DFT results

r2SCAN+rVV10 shifted to the HSE06 gap gives ruthenium diselenide (RuSe<sub>2</sub>) [P2<sub>1</sub>/m, monoclinic] a refractive index at 589 nm at 7° to the c axis of 3.20, a b-axis refractive index at 589 nm of 4.26 and a refractive index n for 589 nm light polarised nearly normal to the b–c plane of 4.30.
Experiment gives HfP2O7 (Pa-3) a density of 4.278 g/cm³ (X-ray). r²SCAN predicts that cubic hafnium pyrophosphate [Pa-3, cubic] has a rigidity modulus of 54.4 GPa, an elastic modulus (E) of 145 GPa, a Poisson's ratio (μ) of 0.33, a D<sub>calc</sub> of 3.91 g/cm3, a bulk modulus −V(∂P/∂V) of 141 GPa and a universal anisotropy factor A<sub>U</sub> of 0.58.
r2SCAN+rVV10 shifted to the HSE06 gap gives Rb<sub>2</sub>KAsBr<sub>6</sub> [Fm-3m, cubic] a n(0) of 1.92, a high-frequency dielectric constant of 3.70, an index of refraction at 589 nm of 2.01, an Abbe number V<sub>d</sub> of 13, an E<sub>onset</sub> (direct absorption, α = 1/μm) of 3.69 eV and a calculated blueshift of the absorption onset from the bandgap of 0.00 eV.
r²SCAN gives SrRhGa<sub>3</sub> [I4mm, tetragonal] a L* (CIELAB colour) of 86, a CIE a* of 1, a CIE b* of 12 and a C* (CIELAB color) of 12.
r2SCAN+rVV10 shifted to the HSE06 gap gives C15H18Cl2O3 [P-1] an index of refraction at 55° to the b-axis for a wavelength of 589 nm of 1.58, a refractive index n at 38° from [100] (λ = 589 nm) of 1.75 and a refractive index at 589 nm at 32° to the c axis of 1.78.
r2SCAN+rVV10 predicts that C<sub>6</sub>H<sub>12</sub>N<sub>2</sub>O<sub>6</sub>P<sub>2</sub>Zn<sub>2</sub> [P2<sub>1</sub>/c, monoclinic] has an E_above_hull of 124 meV atom⁻¹, an E<sub>coh</sub> of 4.48 eV atom⁻¹ and a D<sub>calc</sub> of 2.48 g/cm3.
r2SCAN+rVV10 predicts that LiPb<sub>2</sub>BiSe<sub>4</sub> [P2/m, monoclinic] has a V<sub>zz</sub>(Li) of 0.009 ×10²¹ V/m², a Li quadrupolar asymmetry parameter η<sub>Q</sub> of 0.06, an unsigned quadrupole coupling constant (QCC) of Li of 0.0086 MHz, a highest ν<sub>NQR</sub>(Li) of 0.0043 MHz, a V<sub>zz</sub>(Bi) of -16.1 ×10²¹ V/m² and a Bi quadrupolar asymmetry parameter η<sub>Q</sub> of 0.05.
r²SCAN predicts that Sc<sub>4</sub>Co<sub>2</sub>NiIr [R-3m, rhombohedral] has a bare Drude plasma energy of 4.29 eV, a ħω of the lowest plasmon of 13.49 eV, a solar absorptance α<sub>s</sub> (opaque) of 49 %, a fraction of daylight transmitted by a 10-nm-thick film of 33 %, a spectral width of the hyperbolic regime of 0.00 eV and an average interband contribution to Im(ε) in the 800–2500 nm range of 18.